According to DFT-PBEsol, Na3LaO3 (space group No. 221) has a lowest optical phonon at the zone centre (negative if imaginary) of 126.2 cm⁻¹, a mean lattice thermal conductivity at 300 K of 6.342 W/(m K) and a mean lattice thermal conductivity at 300 K with a single isotope of each element of 6.345 W/(m K).
According to DFT-r2SCAN, Rh3NiGa2 (space group No. 65) has a lowest optical phonon at the zone centre (negative if imaginary) of 86.59 cm⁻¹.
At the DFT-PBEsol level, CuYTe2 (space group No. 122) (on the lattice of CuInTe2) shows a lowest optical phonon at the zone centre (negative if imaginary) of -26.23 cm⁻¹.
At the DFT-r2SCAN level, TeO2 (space group C2) (at 4.5 GPa) shows a lowest optical phonon at the zone centre (negative if imaginary) of 122.5 cm⁻¹.
According to PBEsol+U, ZnAl2Se4 (space group P-42m) (+1.5% uniaxial strain along [110]) has a lowest optical phonon at the zone centre (negative if imaginary) of 81.31 cm⁻¹, a mean electronic relative permittivity of 6.586 and a long-wavelength refractive index (mean over directions) of 2.566.
According to DFT-HSE06, Ag2ZnSiS2Te2 (space group No. 5) has a lowest optical phonon at the zone centre (negative if imaginary) of 45.05 cm⁻¹.
According to DFT-HSE06, Zr3MoRu2 (space group P4/mmm) has a lowest optical phonon at the zone centre (negative if imaginary) of 87.28 cm⁻¹.
At the PET-OMat-S (machine-learned potential) level, Nb6NiGa (space group No. 200) shows a lowest optical phonon at the zone centre (negative if imaginary) of 87.29 cm⁻¹.
According to r2SCAN+rVV10, TiWSe2Te2 (space group No. 187) has a lowest optical phonon at the zone centre (negative if imaginary) of 20.32 cm⁻¹.
At the DFT-PBEsol level, CdHe2TiF6 (space group No. 225) shows a lowest optical phonon at the zone centre (negative if imaginary) of 35.64 cm⁻¹, a mean electronic relative permittivity of 2.416, a long-wavelength refractive index (mean over directions) of 1.554 and a birefringence (extraordinary less ordinary index) of 0.000.
According to DFT-PBEsol, CsRbCdCa2O4 (space group No. 8) has a lowest optical phonon at the zone centre (negative if imaginary) of -58.72 cm⁻¹, a mean electronic relative permittivity of 3.847 and a long-wavelength refractive index (mean over directions) of 1.961.
According to DFT-PBEsol, Ga3AlPN3 (space group No. 6) (+1.6% uniaxial strain along [100], other dimensions held) has a lowest optical phonon at the zone centre (negative if imaginary) of 94.39 cm⁻¹.